Computed values

GeSi9 [I-4m2] by r2SCAN meta-GGA -> mean electron mass 0.26 m_e
rhombohedral NiO [R-3m], +3% uniaxial strain along [11-20] by DFT (PBEsol) -> net moment 0.0 μB/atom
tetragonal Al2BaMg3Nb2O12 [I4mm] by SevenNet-l3i5 (machine-learned potential) (remark: without LO-TO splitting) -> top optical phonon 914 cm-1
hexagonal ordered W0.5Mo0.5S2 [P-6m2] by optB88-vdW -> volume 18 Å³/atom
rhombohedral MoO12Y6 [R-3] by MACE-MPA-0 (machine-learned potential) -> volume 14 Å³/atom
hexagonal GaInSeTe [P-6m2] by PBE+D3 (remark: doubtful) -> elastic constant C44 8.09 GPa, Poisson's ratio (Hill average) 0.275
orthorhombic Al9Ta2W [Fmmm] by r2SCAN meta-GGA -> calculated band gap 0.0 eV
AgCu3As4S4 [Pm], -2% biaxial strain in the (001) plane by DFT (PBEsol) -> volume 19 Å³/atom
rhombohedral Al4CuInS8 [R3m], -1.5% biaxial strain in the (11-20) plane by DFT (PBE) -> lattice constant a 7.114 Å, lattice constant c 17.52 Å, density 3.477 g/cm³, mean distance to the nearest neighbour 2.327 Å, shortest distance from Al to its first shell of neighbours 2.293 Å, longest distance from Al to its first shell of neighbours 2.562 Å
rhombohedral GaInSSe [R3m], +1.5% uniaxial strain along [11-20] by r2SCAN+D3(BJ) -> hole mass (harmonic mean over directions) 0.315 m_e, energy relative to the unstrained cell 1.376 meV/atom, uniaxial stress, positive in tension 1.174 GPa
hetaerolite (Mn2O4Zn) by DFT (PBE) (remark: not the ground state) -> net moment 1.1 μB/atom
rhombohedral CdO6Si2Zn [R3], +1% uniaxial strain along [1-100] by DFT (PBEsol) -> energy relative to the unstrained cell 0.806 meV/atom, uniaxial stress, positive in tension 2.871 GPa